| compound | space group | method | energy above hull [meV/atom] | cohesive energy [eV/atom] | density [g/cm³] | formation energy with spin-orbit coupling [eV/atom] | experiment |
|---|---|---|---|---|---|---|---|
| triclinic In4Sn3O12 | P-1, No. 2 | r2SCAN meta-GGA | 39 | 4.63 | 7.23 | -1.815 | In4Sn3O12 (rhombohedral, R-3): density 7.303 g/cm³ (calculated from X-ray cell) |